DFT results

r²SCAN+D3(BJ) predicts that orthorhombic Br3CF in Pnma (6 GPa) has a maximum distance from F to its first-shell neighbors of 1.340 angstrom and a ΔV/V_0 of -23.12 %.